gaseous SnMeI, name: iodo(methyl)tin by CCSD(T)//ωB97X-D3(BJ) (remark: not checked against measurements; probably a little low, as the bonds to iodine come out too short) => vertical first electron affinity 1.19 eV, vertical electron detachment energy of the anion 1.41 eV
dissociation of adsorbed CH3N into CH3* and N* on Si-terminated t-MoSi2(112) (tetragonal) by harmonic transition-state theory on r2SCAN+rVV10//rev-vdW-DF2 (remark: the same calculation in rev-vdW-DF2 missed its lab check on barriers) => log10(k_1/s⁻¹), forward step, T = 200 °C -7.8, log10(k_1/s⁻¹), forward step, T = 300 °C -3.9, log10(k_1/s⁻¹), forward step, T = 400 °C -1.2
rearranged form of amorphous SiO2 with F, one impact of a neutral 25 eV Cl atom, incident along the normal, on a line that passes 0.56 Å from F 1.4 Å below the top and 0.92 Å from Si 2.3 Å below the top, slab at 0 K, depths below the host's highest atom, negative above it by r2SCAN molecular dynamics (remark: one trajectory, not a mean; a learned potential made the glass) => projectile's kinetic energy 39.7 fs into the simulation 2.29 eV, projectile's kinetic energy 60.7 fs into the simulation 0.96 eV, projectile's kinetic energy 102.2 fs into the simulation 0.48 eV, projectile's kinetic energy 140.7 fs into the simulation 0.88 eV, projectile's kinetic energy 176.7 fs into the simulation 0.44 eV, projectile's kinetic energy 218.7 fs into the simulation 0.21 eV
clean TiN(100) vs. a-SiO2 with 4.1 OH/nm², initial uptake of HfI4 with no inhibitor, partial pressure of the precursor: 10 Pa by transition-state theory on rev-vdW-DF2//r2SCAN+rVV10 (no better than guessing on published processes) (remark: this method missed its lab check on sticking probabilities; first steps on ideal surfaces, not a film's selectivity; one patch of a glass that a learned potential made; the reference surface relaxed to a lower form; the slab has a lower form; this approach missed its lab check on selectivity; uptake on TiN(100) may be too high) => log10 of the uptake rate ratio, TiN(100) versus SiO2, 150 °C 0.0, log10 of the uptake rate ratio, TiN(100) versus SiO2, 250 °C 0.0, log10 of the uptake rate ratio, TiN(100) versus SiO2, 350 °C 0.2
gaseous iPrCp, name: isopropylcyclopentadienyl radical by CCSD(T)//ωB97X-D3(BJ) (remark: not checked against measurements) => vertical ionization energy 8.03 eV, first adiabatic ionization energy (cation relaxes to a rearranged structure) 7.12 eV, vertical first electron affinity 1.55 eV, vertical electron detachment energy of the anion 1.95 eV
hydroxylated wurtzite ZnO(0001) (5.6 bridging OH/nm²), surface O atom (bonded to H and 2 Zn; accepting an H bond from O; 0.3 Å above the adsorbate-free surface's top heavy atom) beside reacted acetylacetone (enol) (split into C5H7O2 (on Zn) and H (on O)), 0.92 nm⁻² coverage by r2SCAN on r2SCAN+rVV10 geometries (remark: the slab has an unscreened polarization field; other products may be lower) => atoms-in-molecules (AIM) charge on O in the ground state -1.28 e, atoms-in-molecules (AIM) charge on O with the core vacancy present and its charge counted -0.84 e
clean Rh(111), Mo atom (bonded to 2 O and 2 Cl, and to Rh of the surface) of intact adsorbed MoO2Cl2, 1.01 nm⁻² coverage by r2SCAN ΔSCF on r2SCAN+rVV10 geometries (remark: its lab check passed, but had no case like this; its calibration, in a metal, may not carry over; at best metastable, as a reacted form is lower; less sure for a transition metal in a compound) => Mo 3d5/2 binding energy (referenced to the Fermi level, calibrated to one measured line) 229.66 eV
hydrogen-passivated silicon (110) surface outside the reaction site, reaction SiH2Cl2(g) → SiH2Cl* + Cl* (dissociative adsorption) at two bonded surface atoms (bare Si and bare Si), A = 1.25 nm² per surface cell by HSE06-D3(BJ)//r2SCAN+rVV10 with a CCSD(T) cluster correction (remark: not checked against measurements) => E_ads of the unreacted molecule (negative = bound) -0.39 eV, E(product) − E(separated reactants) -2.35 eV
gas-phase reaction AsI2 → AsI + I by a collision-limit estimate on ωB97M(2)//PBE0-D3(BJ) (remark: not checked against measurements) => log10 of the upper-bound first-order rate constant (s⁻¹) in the high-pressure limit at 200 °C -5.6, log10 of the upper-bound first-order rate constant (s⁻¹) in the high-pressure limit at 300 °C -2.0, log10 of the upper-bound first-order rate constant (s⁻¹) in the high-pressure limit at 400 °C 0.6
amorphous InGaZnO4 with 6.9 OH per nm², surface Zn atom (bonded to 4 O; 2.6 Å below the adsorbate-free surface's top heavy atom) beside intact adsorbed ZnCl2, coverage 0.86 per nm² by r2SCAN ΔSCF on r2SCAN+rVV10 geometries (remark: its lab check passed, but had no case like this; one small patch, and a learned potential made the glass; the surface is metastable, as it has a lower form; its calibration, in a metal, may not carry over; a bond of the surface opens) => Zn 2p3/2 XPS binding energy referred to the vacuum level of the surface before adsorption and calibrated to a single measured peak 1025.89 eV
gas-phase dissociation CF3C≡CH → CF3CC + H, parent molecule: 3,3,3-trifluoropropyne by B2GP-PLYP-D3(BJ)//ωB97X-D3(BJ) (remark: not checked against measurements) => D_0 5.82 eV
isolated neutral F–Cl atom pair, lowest of the calculated electronic states by scalar-relativistic r2SCAN => highest occupied molecular orbital (HOMO) energy at r = 0.1 Å -2.94 eV, highest occupied molecular orbital (HOMO) energy at r = 0.125 Å -2.03 eV, highest occupied molecular orbital (HOMO) energy at r = 0.15 Å -1.64 eV, highest occupied molecular orbital (HOMO) energy at r = 0.2 Å -1.71 eV, highest occupied molecular orbital (HOMO) energy at r = 0.25 Å -2.13 eV, highest occupied molecular orbital (HOMO) energy at r = 0.3 Å -2.48 eV
clean Cu(111), HfCl4 adsorbed on a full inhibitor layer of 2,2,6,6-tetramethyl-3,5-heptanedione (enol) (bound by Hthd → C11H19O2* + ½ H2; 1.3 per nm²), 1.48 nm² slab cell, gas phase at 10 Pa by transition-state theory on optB88-vdW//r2SCAN+rVV10 (remark: not checked against measurements; the inhibitors move aside, over an unknown barrier; with estimated vibrations) => common logarithm of the fraction of sites occupied by the intact molecule at equilibrium at 250 °C, disregarding reactions -6.2
amorphous In-Zn oxide (In:Zn = 1:1), Zn atom (with a share of the trapped electrons; neighbours O at 1.95 and 1.96 Å; nearest metal Zn at 2.59 Å; 1.35 Å from the defect) at an O vacancy (charge 0; the missing O was bonded to 1 In and 3 Zn; nearest metals Zn at 1.4 Å, Zn at 1.8 Å, Zn at 1.9 Å, In at 2.3 Å and Zn at 3.0 Å) by LAK ΔSCF on r2SCAN geometries (remark: not checked against measurements; a learned potential made the glass) => Zn 2p BE shift vs. mean Zn BE of the defect-free film 0.30 eV
gas-phase reaction Fe(iPr-fmd)2 → Fe(iPr-fmd) + iPr-fmd, iPr-fmd: N,N'-diisopropylformamidinato by a collision-limit estimate on ωB97M-V//PBE0-D3(BJ) (remark: not checked against measurements; spin-contaminated; a ground state's spin is unsure) => log10 of the upper-bound first-order rate constant (s⁻¹) in the high-pressure limit at 200 °C -26.2, log10 of the upper-bound first-order rate constant (s⁻¹) in the high-pressure limit at 300 °C -18.0, log10 of the upper-bound first-order rate constant (s⁻¹) in the high-pressure limit at 400 °C -12.2
amorphous ternary oxide containing gallium and zinc in a mole ratio of 1 to 1, O atom (bonded to 3 Ga; 2.60 Å from the defect) at an O vacancy holding one H (charge +1; as H on metal; the missing O was bonded to 3 Ga; nearest metals Ga at 1.7 Å, Ga at 2.0 Å, Ga at 2.7 Å, Zn at 3.2 Å and Zn at 3.2 Å) by HSE06 on r2SCAN geometries (remark: such values missed their lab check; a learned potential made the glass) => NQCC C_Q for ¹⁷O 4.93 MHz
isolated neutral P–Ti atom pair, lowest electronic state found, relative to the separated-atom limit by scalar-relativistic ωB97M-V (remark: not checked against measurements) => interatomic potential at 0.15 Å 11370.0 eV, interatomic potential at 0.2 Å 6513.4 eV, interatomic potential at 0.25 Å 4148.6 eV, interatomic potential at 0.3 Å 2822.5 eV, interatomic potential at 0.35 Å 1926.7 eV, interatomic potential at 0.4 Å 1353.7 eV
clean Si0.5Ge0.5(001)-2×1, band of the symmetric Ge-H stretch of GeH3 bonded to Si (one mode per cell) at the reacting site after the step GeH4(g) → GeH3* + H* (at the two atoms of one dimer (bare Si and bare Si)), 2.5 nm² cell by DFT-PBEsol (remark: the product may have lower forms) => harmonic frequency 2060 cm-1
hydroxylated m-ZrO2(-111) with 4.5 bridging OH/nm², reaction O-H* + Si(nPr)(OMe)3 → O-Si(nPr)(OMe)2* + MeOH (Si(nPr)(OMe)3 = trimethoxy(propyl)silane), A = 1.33 nm² per cell by rev-vdW-DF2//r2SCAN+rVV10 (remark: r2SCAN+rVV10 missed its lab check on barriers) => saddle-point energy relative to the isolated reactants -1.41 eV
amorphous Si2N2O with 1.7 NH2, 3.4 OH and 3.4 NH per nm², reaction O-H* + Ru(tmm)(CO)3 → O-Ru(CO)3(tmm·H)* (Ru(tmm)(CO)3 = tricarbonyl(trimethylenemethane)ruthenium) at a full inhibitor layer of (dimethylamino)trimethylsilane (bound by SiMe3(NMe2) + H* → SiC3H9* + C2H7N; 2.5 per nm²), less one molecule per cell,, 1.18 nm² cell, gas at 10 Pa by transition-state theory on HSE06-D3(BJ)//r2SCAN+rVV10 (remark: not checked against measurements; its edge-sharing tetrahedra may be unusually reactive; one patch of a glass that a learned potential made; the product can fall back, so it assumes a further step that takes 1 s; the slab has a lower form; with estimated vibrations) => log10(net TOF / s⁻¹) at 150 °C, without competing reactions -22.3, log10(net TOF / s⁻¹) at 250 °C, without competing reactions -20.6, log10(net TOF / s⁻¹) at 350 °C, without competing reactions -19.5
amorphous In-Ga-Zn-O (In:Ga:Zn = 1:3:2), Zn atom (bonded to 4 O; 3.86 Å from the defect) at interstitial H (charge -1; as a hydroxyl; nearest metals Zn at 2.6 Å, In at 2.6 Å, In at 2.7 Å, Ga at 3.0 Å and Ga at 3.1 Å) by HSE06 on r2SCAN geometries (remark: such values missed their lab check; a learned potential made the glass; metals trap two of the electrons, and in HSE06 such forms are almost never as stable as charge +1; the sign means little, as η is near 1) => ⁶⁷Zn NQCC (C_Q) 9.7 MHz
ZnF2(110) facet, top Zn atom (originally bonded to 5 F) carrying 2 hfac (the surface has 2 F fewer), surface area of 1.65 nm² per cell by r2SCAN+rVV10 (remark: a state may be metastable) => atoms-in-molecules (AIM) Bader charge of Zn 1.53 e, net Bader charge of all ligands -1.47 e, outward atomic displacement of Zn 0.29 Å, d_min(Zn–surface) 2.01 Å, number of bonds anchoring the zinc atom to the surface that remain 4
NiSi (No. 62), neutral Vac_{Ni} center, rich limits from the elemental reference phases or the onset of spontaneous vacancy formation, neglecting secondary compound phases by PBEsol on r2SCAN geometries (remark: not checked against measurements) => energy of formation at Ni-rich chemical potentials 2.07 eV, energy of formation at Si-rich chemical potentials 0.89 eV
amorphous In-Ga-Zn oxide (In:Ga:Zn = 1:3:6), O atom (neighbours Ga at 1.84 Å (which has 3 O), Ga at 1.93 Å (5 O), In at 2.14 Å (5 O); 5.65 Å from the defect) at an O vacancy holding one H (charge 0; as H on metal; the missing O was bonded to 1 Ga and 3 Zn; nearest metals Ga at 1.8 Å, Zn at 2.0 Å, Zn at 2.0 Å, Zn at 2.6 Å and In at 3.3 Å) by LAK on r2SCAN geometries (remark: a learned potential made the glass; this form is never the stable one in HSE06) => s-orbital spin population in the atom's PAW sphere 0.006 electrons, n_p↑ − n_p↓ within the atomic PAW sphere 0.081 electrons